When K2NiCl5 (I4mm, no. 107) is calculated with r2SCAN, the elastic stiffness coefficient c44 is 5.21 GPa, the maximum local spin moment is 0.856 μ_B, the isotropic Poisson ratio (VRH) is 0.335, the polycrystalline longitudinal sound velocity is 3.203 km s⁻¹, the vt (polycrystal) is 1.595 km s⁻¹ and the θD from elastic constants is 176.9 K.